With HSEsol, we obtain for triclinic Zn7Cd8CaTe12Se4 [P1] a calculated electronic band gap Eg with SOC included of 1.47 eV, a theoretical density of 5.61 g/cm^3 and an E_hull (compound itself excluded from the hull) of 62 meV atom⁻¹.
Calculations on monoclinic TmPr15I16O80 [C2] with DFT-HSE06 (remark: 4f levels left out) yield a calculated electronic band gap Eg with SOC included of 3.16 eV.
With r2SCANh, we obtain for monoclinic TaSc12Bi11O48 [C2] a calculated electronic band gap Eg with SOC included of 2.65 eV, a theoretical density of 7.05 g/cm^3 and an E_hull (compound itself excluded from the hull) of 28 meV atom⁻¹.
Calculations on monoclinic In16Cd7MgBr32 [C2/m] with HSEsol yield a calculated electronic band gap Eg with SOC included of 2.49 eV, a theoretical density of 4.86 g/cm^3 and an E_hull (compound itself excluded from the hull) of 16 meV atom⁻¹.
With DFT-HSE06, we obtain for rhombohedral Ga16YLa15O48 [R32] a calculated electronic band gap Eg with SOC included of 5.51 eV, a theoretical density of 7.20 g/cm^3 and an E_hull (compound itself excluded from the hull) of 27 meV atom⁻¹.
With r2SCANh, we obtain for monoclinic TiGe11N16 [Pm] a calculated electronic band gap Eg with SOC included of 3.69 eV, a theoretical density of 5.13 g/cm^3 and an E_hull (compound itself excluded from the hull) of 25 meV atom⁻¹.
With DFT-HSE06, we obtain for triclinic Ti11Ba2O24 [P1] a calculated electronic band gap Eg with SOC included of 4.40 eV, a theoretical density of 4.39 g/cm^3 and an E_hull (compound itself excluded from the hull) of 30 meV atom⁻¹.
Calculations on Ca10AlTi8TaSi10O50 [P-1] with DFT-HSE06 yield a calculated electronic band gap Eg with SOC included of 4.54 eV.
With DFT-r2SCAN, we obtain for Mg8Al8SbO8N7 [P1] a calculated electronic band gap Eg with SOC included of 2.28 eV.
With r2SCANh, we obtain for rhombohedral In31BiO48 [R3] a calculated electronic band gap Eg with SOC included of 1.61 eV, a theoretical density of 7.40 g/cm^3 and an E_hull (compound itself excluded from the hull) of 29 meV atom⁻¹.
Calculations on rhombohedral Zr8V15O56As [R3] with DFT-HSE06 yield a calculated electronic band gap Eg with SOC included of 4.09 eV.
With DFT-HSE06, we obtain for triclinic Ti6PrSb7O24 [P1] (remark: 4f levels left out) a calculated electronic band gap Eg with SOC included of 3.50 eV.
Calculations on tetragonal Sn4Cd8TiGe3P16 [I-4] with r2SCANh yield a calculated electronic band gap Eg with SOC included of 1.70 eV, a theoretical density of 4.63 g/cm^3 and an E_hull (compound itself excluded from the hull) of 43 meV atom⁻¹.
Calculations on triclinic ZnCd8Mg7Te8Se8 [P1] with HSEsol yield a calculated electronic band gap Eg with SOC included of 1.36 eV, a theoretical density of 4.87 g/cm^3 and an E_hull (compound itself excluded from the hull) of 75 meV atom⁻¹.
With DFT-HSE06, we obtain for cubic Cd8Te7Se [F-43m] a calculated electronic band gap Eg with SOC included of 1.11 eV.
With r2SCANh, we obtain for triclinic Al7In24ScN32 [P1] a calculated electronic band gap Eg with SOC included of 1.46 eV, a theoretical density of 6.29 g/cm^3 and an E_hull (compound itself excluded from the hull) of 69 meV atom⁻¹.
Calculations on Bi15InO24 [P1] with r2SCANh yield a calculated electronic band gap Eg with SOC included of 3.26 eV, a theoretical density of 8.39 g/cm^3 and an E_hull (compound itself excluded from the hull) of 34 meV atom⁻¹.
With DFT-HSE06, we obtain for BaCa7Ti8O24 [I-4m2] a calculated electronic band gap Eg with SOC included of 3.75 eV, a theoretical density of 4.34 g/cm^3 and an E_hull (compound itself excluded from the hull) of 27 meV atom⁻¹.
Calculations on trigonal Ti8YLa7Sb8O48 [P312] with DFT-HSE06 yield a calculated electronic band gap Eg with SOC included of 4.73 eV, a theoretical density of 5.48 g/cm^3 and an E_hull (compound itself excluded from the hull) of 5 meV atom⁻¹.
Calculations on monoclinic MgSn7S8C8N8F8 [Cm] with HSE06+D3 yield a calculated electronic band gap Eg with SOC included of 3.64 eV, a theoretical density of 3.25 g/cm^3 and an E_hull (compound itself excluded from the hull) of 328 meV atom⁻¹.
Calculations on monoclinic Si16SeS31 [C2] with B3LYP yield a calculated electronic band gap Eg with SOC included of 4.62 eV, a theoretical density of 2.18 g/cm^3 and an E_hull (compound itself excluded from the hull) of 72 meV atom⁻¹.
With r2SCANh, we obtain for triclinic Sn7CaBa8O16 [P1] a calculated electronic band gap Eg with SOC included of 2.29 eV, a theoretical density of 5.88 g/cm^3 and an E_hull (compound itself excluded from the hull) of 122 meV atom⁻¹.
With DFT-HSE06, we obtain for triclinic Sr3HgGa8Se16O48 [P1] a calculated electronic band gap Eg with SOC included of 4.17 eV, a theoretical density of 4.79 g/cm^3 and an E_hull (compound itself excluded from the hull) of 3 meV atom⁻¹.
With DFT-HSE06, we obtain for triclinic Al6In17LuO36 [P1] a calculated electronic band gap Eg with SOC included of 3.40 eV.